DFT results

r2SCAN+rVV10 with HSE06 band edges gives Cmcm Al2TiO5(010) on R3m InSe(0001) a VBO (Al$_2$TiO$_5$ relative to InSe) of -3.37 eV and a CBO (Al$_2$TiO$_5$ relative to InSe) of 0.23 eV. r2SCAN+rVV10 gives a film of ZnGa$_2$O$_4$(100) [Fd$\bar{3}$m] on SrZrO$_3$(010) [Pnma] a W$_{sep}$ of 2.01 J/m^2, a minimum distance across the interface d$_{min}$ of 1.89 Å and a dipole potential step across the interface of 1.11 eV. r2SCAN+rVV10 with HSE06 band edges gives YRh$_2$(100) [Fd$\bar{3}$m] on a Bi$_2$Ti$_4$O$_{11}$(100) [C2/c] substrate (remark: this method failed a lab check: a barrier's change between two metals on one substrate) a Schottky barrier to the conduction band of 0.39 eV and a Schottky barrier to the valence band of 3.16 eV. r2SCAN meta-GGA predicts that Pt(001) contact on GaN(0001) with Ga replaced by Be at the interface (impurity sheet density 1.42×10¹⁴ cm⁻²) (remark: a lone dopant may differ; an idealized interface; this method failed its lab check on Si and Ge) has a change in n-type Schottky barrier height (doped − undoped) of 0.07 eV.